DFT results

1. Li at the Σ5 (210)[001] symmetric tilt grain boundary in bcc Mo, substituting for Mo 0.4 Å from the boundary plane, one solute atom per 0.89 nm²: r2SCAN meta-GGA (remark: this method missed its lab check) segregation energy from substitutional solution in bulk molybdenum (negative when the solute is bound) -0.55 eV